Within r2SCAN on r2SCAN+rVV10 geometries, a slab model of the antipolar orthorhombic Pbca ZrO2 (001) surface (free-standing, 6 cation layers) (hkl with respect to a = 10.1 Å, b = 5.3 Å, c = 5.1 Å, bare surfaces, 1 Ti on Zr sites per 53 Å² supercell, dopants in the first cation layer) (remark: not checked against measurements) is found to have a solution energy (taking up rutile TiO2 and giving off monoclinic ZrO2) of -0.425 eV per Ti and a change on doping in the vacuum-level step (face near the dopants minus far face) of 0.20 eV. a slab model of the antipolar orthorhombic Pbca HfO2 (001) surface (free-standing, 6 cation layers) (Miller indices referred to the 10.0 × 5.2 × 5.0 Å cell, unpassivated, 1 Ti_Hf per 52 Å² surface cell, dopants in the middle layers) was studied in r2SCAN+rVV10 (remark: not checked against measurements), where its solution energy (taking up rutile TiO2 and giving off monoclinic HfO2) equals 0.336 eV per Ti and its magnitude of the change on doping in the vacuum-level step equals 0.20 eV. Within r2SCAN+rVV10, a free-standing Hf0.5Zr0.5O2 slab (parent phase: tetragonal P42/nmc, orientation: (101), cation layers: 6) (indexed on a 3.6 × 3.6 × 5.2 Å cell, Hf and Zr in alternate planes, with 2 H2O taken up on each face, doped with 1 Ti for Hf per 45 Å² cell, dopants in the second cation layer at the face with the higher vacuum level before doping) (remark: not checked against measurements) is found to have a solution energy (taking up rutile TiO2 and giving off monoclinic HfO2) of 0.006 eV per Ti.